First-principles data

Within PBEsol, an ordered Zr₀.₅Ti₀.₅N(11-20) slab (R-3m, rhombohedral) (4.7 Å film) is found to have a work function φ of 3.1 eV.